Calculated properties

formula & symmetry & case & method & remark & result \\
\hline
free pair of neutral carbon and rhenium atoms & - & pair energy minus the sum of the isolated-atom energies, lowest state found & scalar-relativistic Hartree-Fock & not checked against measurements; lacks spin-orbit coupling, which matters here & pair potential V(r) at r = 1.4 Å 1.768 eV; pair potential V(r) at r = 1.5 Å -0.198 eV \\
amorphous oxide with a metal composition of In:Ga:Zn = 2:1:1 & - & O atom (bonded to 2 In and 1 Ga; to 2 In, 1 Ga and 1 Zn without the defect; 2.84 Å from the defect) at an O vacancy holding one H (charge +1; as H on metal; the missing O was bonded to 2 In, 1 Ga and 1 Zn; nearest metals In at 2.1 Å, Zn at 2.2 Å, In at 2.2 Å, Ga at 2.5 Å and Zn at 3.0 Å) & LAK on r2SCAN geometries & such values missed their lab check; a learned potential made the glass & ¹⁷O quadrupole coupling C_Q (eQV_zz/h) 4.56 MHz \\
the gas-phase dissociative electron attachment e⁻ + AlMe2(NCO) → AlMe2⁻ + NCO & - & - & B2GP-PLYP-D3(BJ)//ωB97X-D3(BJ) & not checked against measurements & thermodynamic threshold energy at 0 K 4.76 eV \\
Ga4Pt13Y6 & Im-3m & crystal structure from r2SCAN & PBEsol + Boltzmann transport with a constant mean free path & the same calculation in r2SCAN missed its lab check; the mean Hall coefficient's sign depends on the scattering that is assumed & initial slope dρ_H/dB of the ordinary Hall resistivity at 295 K (negative if electron-like) 2.48 ×10⁻¹⁰ m³/C \\
bare Si(100) in the p(2×2) buckled-dimer reconstruction & - & O atom (bonded to C and Si, and to Si of the surface) of intact adsorbed Si(OEt)4, adsorbate coverage of 0.85 per nm² & HSE06 ΔSCF on r2SCAN+rVV10 geometries & not checked against measurements; at best metastable, as a reacted form is lower & O 1s core-level shift relative to O bonded to C and Si in gas-phase TEOS 1.36 eV \\
gas-phase reaction Al(guan)3 → Al(guan)2 + guan & - & guan: N,N'-diisopropyl-2-dimethylamidoguanidinato & a collision-limit estimate on r2SCAN-D4//PBE0-D3(BJ) & not checked against measurements & log10 of an upper bound on the high-pressure rate constant in s⁻¹ at 200 °C -20.3; log10 of an upper bound on the high-pressure rate constant in s⁻¹ at 300 °C -12.8; log10 of an upper bound on the high-pressure rate constant in s⁻¹ at 400 °C -7.6 \\
Cu single atom + 2 V_S (adjacent, both top layer) in free-standing 1H-MoS2 monolayer & - & - & r2SCAN+rVV10 & not checked against measurements & penetration barrier from above, relative to the landing site 3.72 eV; crossing barrier from the lower face to the upper face, with the landed adatom as initial state 2.85 eV \\
MoO2Cl2 adsorbed on the hydroxylated (10-10) surface of wurtzite ZnO carrying 3.0 terminal OH, 3.0 bridging OH and 3.0 H2O per nm² & - & non-dissociative adsorption, θ = 0.75 nm⁻² & r2SCAN+rVV10 & not checked against measurements; at best metastable, as a reacted form is lower in r2SCAN+rVV10; a bond of the surface opens & binding energy to the surface (negative if bound) -1.36 eV \\
SiH3N(CH3)2 adsorbed on Si/Ti-terminated C54-TiSi2(131) (axes a < b < c) & - & - & detailed balance with unit sticking on r2SCAN+rVV10//rev-vdW-DF2 & the same calculation in rev-vdW-DF2 missed its lab check on binding energies; some starts fell apart, so it may be short-lived & log10 of the rate constant for desorption in s⁻¹ at 200 °C -2.0; log10 of the rate constant for desorption in s⁻¹ at 300 °C 1.6; log10 of the rate constant for desorption in s⁻¹ at 400 °C 4.0 \\
Pca2_1 ZrO2 (001) slab in vacuum (8 cation layers) & - & c-axis polarization, 1×2 surface periodicity, positive face gaining and negative face losing 1 O²⁻ per 53 Å² & r2SCAN+rVV10 & not checked against measurements & average net cation charge from Bader analysis in cation layer 1, counted from the face with positive bound charge 2.59 e; average net cation charge from Bader analysis in cation layer 2, counted from the face with positive bound charge 2.67 e; average net cation charge from Bader analysis in cation layer 3, counted from the face with positive bound charge 2.68 e; average net cation charge from Bader analysis in cation layer 4, counted from the face with positive bound charge 2.68 e; average net cation charge from Bader analysis in cation layer 5, counted from the face with positive bound charge 2.68 e; average net cation charge from Bader analysis in cation layer 6, counted from the face with positive bound charge 2.68 e \\
bare amorphous InGaZnO4 & - & C atom (bonded to 2 H and C, and to Zn of the surface) of intact adsorbed GaEt3, coverage 0.86 per nm² & r2SCAN+rVV10 & one small patch, and a learned potential made the glass; partly dissociated, with a bond stretched by over 18%; at best metastable, as a reacted form is lower & minimum bond distance r_min(C–H) 1.09 Å; maximum C–H bond length 1.10 Å; d_C-C 1.54 Å; C–Zn bond length to the surface 2.05 Å; Δz above the uppermost heavy atom of the adsorbate-free surface 0.9 Å \\
gaseous CF3CH=CHF⁺ & - & doublet, cation of: (E)-1,3,3,3-tetrafluoropropene & ωB97X-D3(BJ) & - & shortest C–F bond 1.267 Å; longest C–F bond length 1.324 Å; internuclear distance of the C–H bond 1.091 Å; shortest C–C bond length 1.409 Å; maximum C-C bond length 1.527 Å \\
Os2Al3-type Ru2Al3(110) with one adsorbed F atom per cell & - & 155 Å² surface cell & PBEsol + Boltzmann transport & the same calculation in r2SCAN missed its lab check on pure metals & fraction of drift momentum lost in surface scattering, 1 - p (0 if specular) 0.529; dρ/d(1/t) per surface in the thick-film limit, averaged over transport directions 26.20 μΩ cm nm; thickness-normalized surface resistivity contribution, Δρ·t per surface, thick film, [1-10] current direction 20.08 μΩ cm nm; thickness-normalized surface resistivity contribution, Δρ·t per surface, thick film, [001] current direction 32.36 μΩ cm nm; non-specular (diffuse) scattering cross section per defect 21.3 Å²; surface-defect resistivity increase times thickness, referred to the clean surface, per 1 nm⁻² of defects 10.53 μΩ cm nm \\
gaseous RuF6⁻ & - & quartet, anion of: ruthenium hexafluoride & ωB97X-D3(BJ) & - & r(Ru-F) (center to ligand) 1.858 Å; minimum bond angle θ(F–Ru–F) 90 degrees; widest F–Ru–F angle 180 degrees \\
a-In-Zn-O (cation ratio In:Zn = 2:1) & - & O atom (neighbours Zn at 2.00 Å (which has 4 O), Zn at 2.02 Å (5 O), In at 2.11 Å (6 O), In at 2.19 Å (6 O)), pristine, quenched model 1 & r²SCAN & not checked against measurements; a learned potential made the glass & initial-state O 1s core-level binding energy shift relative to the O average in the defect-free film -0.17 eV \\
SrF2(s) & Fm-3m & etch reaction SrF2(s) + H(Me2amd)(g) → SrF(Me2amd)(g) + HF(g) (Me2amd = N,N'-dimethylacetamidinate) & RPBE//r2SCAN+rVV10 & only r2SCAN+rVV10 has a lab check's verdict & overall ΔE per removed atom 3.80 eV \\
copper diphosphide (CuP2) & P2_1/c & - & RPBE//rev-vdW-DF2 & not checked against measurements & harmonic formation enthalpy at 298 K relative to solid Cu and black P -0.137 eV/atom \\
(3-aminopropyl)triethoxysilane adsorbed on amorphous Al2O3 with 7.2 OH per nm² & - & non-dissociative adsorption, θ = 0.45 nm⁻² & r2SCAN+rVV10 & one small patch, and a learned potential made the glass; the surface is metastable, as it has a lower form & Q_Bader(adsorbate), net 0.03 e; adsorption-induced change in vacuum level, ΔE_vac -0.54 eV \\
system of two uncharged Ni atoms in free space & - & pair energy minus the sum of the isolated-atom energies, lowest state found & scalar-relativistic CCSD(T) & not checked against measurements & pair potential V(r) at r = 1.2 Å 26.63 eV; pair potential V(r) at r = 1.3 Å 15.28 eV; pair potential V(r) at r = 1.4 Å 8.548 eV; pair potential V(r) at r = 1.5 Å 4.314 eV; pair potential V(r) at r = 2 Å -1.345 eV \\
6.25% Ce-substituted polar orthorhombic ZrO2 (Pca21) with layer-by-layer dopant filling of adjacent cation planes normal to b & - & σ = 0, Zr30Ce2O64 supercell & r2SCAN+rVV10 & - & unit-cell parameter a 5.289 Å; b 5.088 Å; c lattice parameter 5.108 Å \\
a-HfO2 (6.7 OH/nm²) & - & reaction C2H2N3* + H* → triazole at a full inhibitor layer of 1,2,4-triazole (bound by triazole + OH* → C2H2N3* + H2O; 4.2 per nm²), 1.19 nm² supercell & transition-state theory on optB88-vdW//r2SCAN+rVV10 & r2SCAN+rVV10 missed its lab check on layers' densities and losses; one patch of a glass that a learned potential made; other bonds change too; the loss may only thin the layer & log₁₀ of the net reaction rate per surface site (s⁻¹) at 150 °C, side reactions ignored -1.7; log₁₀ of the net reaction rate per surface site (s⁻¹) at 250 °C, side reactions ignored 2.1; log₁₀ of the net reaction rate per surface site (s⁻¹) at 350 °C, side reactions ignored 4.5; log₁₀ of the net reaction rate per surface site (s⁻¹) at 450 °C, side reactions ignored 6.2 \\
gas-phase reaction GaEt3(thf) → GaEt3 + THF & - & thf: tetrahydrofuran & a collision-limit estimate on PBE0-D3(BJ) & not checked against measurements & log10 of an upper bound on the high-pressure rate constant in s⁻¹ at 200 °C 12.6 \\
O vacancy capturing one H in amorphous Ga-Zn-O (Ga:Zn = 1:2) & - & charge state 0, H bonded to Ga (1.62 Å) and Zn (1.97 Å), closest O 2.76 Å away from H & r²SCAN & a learned potential made the glass & Bader charge on H -0.45 e \\
gaseous SnH2Me2⁺ & - & doublet, cation of: dihydridodimethyltin & ωB97X-D3(BJ) & - & angle H-Sn-H 116 degrees \\
electron-impact dissociative attachment of IrOCl gas forming IrO and Cl⁻ & - & - & r2SCAN-D4//ωB97X-D3(BJ) & not checked against measurements; a ground state's spin is unsure & thermodynamic threshold energy at 0 K 0.75 eV \\
an adlayer of atomic Co on Co/Si-terminated CoSi(100) & - & 1.17 nm² cell & RPBE//rev-vdW-DF2 & not checked against measurements; at best metastable in rev-vdW-DF2; lies above a mixture of thinner and denser layers in rev-vdW-DF2; may be far too high, as forms that rebuild the surface were set aside & average formation energy per adsorbate with respect to solid Co, 15.4 adsorbates/nm² 0.43 eV \\
formation of cyclo[C(CH3)CH2CH2CH2CH2]* and H* from cyclo[CH(CH3)CH2CH2CH2CH2]* on the Pt(111) facet & - & - & rev-vdW-DF2 & not checked against measurements & energy of reaction with all species adsorbed separately -0.03 eV \\
gas-phase DEA channel TaF3(NH2) + e⁻ → TaF3⁻ + NH2 & - & - & r2SCAN-D4//ωB97X-D3(BJ) & not checked against measurements & thermodynamic threshold energy at 0 K 3.08 eV \\
one H atom on a free-standing trigonal prismatic (1H) WS2 monolayer with one top-plane S atom removed & - & - & transition-state theory on r2SCAN+rVV10 & not checked against measurements; rough, by a factor of ten or more; no tunnelling & log10 of the rate of crossing the barrier through the sheet in s⁻¹ (from where it lands from above, 25 °C) -27.0; log10 of the prefactor for crossing the barrier through the sheet in s⁻¹ (from where it lands from above, 25 °C) 12.5; log10 of the rate of crossing the barrier through the sheet in s⁻¹ (from where it lands from above, 400 °C) -4.8; log10 of the prefactor for crossing the barrier through the sheet in s⁻¹ (from where it lands from above, 400 °C) 12.7 \\
tetragonal (P42/nmc) Hf0.5Zr0.5O2 with Al on 6.25% of the cation sites, Ga on 6.25% of the cation sites and compensating vacancies on 3.12% of the O sites & - & stress-free, one quasi-random Hf14Zr14Al2Ga2O62 cell & r2SCAN+rVV10 & the tetragonal cell is distorted, and is tetragonal only on average & average Bader charge per Al atom 2.59 e; average Bader charge per Hf atom 2.73 e; average Bader charge per Zr atom 2.69 e; average Bader charge per Ga atom 1.96 e; average Bader charge per O atom -1.37 e \\
scandium-doped zinc blende GaN, 16.7 at.% on the cation sublattice & - & unstressed, disorder represented by a single Ga40Sc8N48 quasirandom cell & r2SCAN+rVV10 & - & unit-cell parameter a 4.552 Å \\
an O vacancy near the interface of amorphous HfO2 on monolayer MoS2 & - & 4.2 Å into the amorphous HfO2 from interface 1, at a site bonded to 3 Hf & HSE06+D3(BJ) & one site in one model; one charge is only metastable; a lower structure may be missing; this method missed its lab check & (+2/0) charge transition level above the VBM of amorphous HfO2 3.58 eV; trap depth below the conduction band of amorphous HfO2, +2/0 transition 1.98 eV \\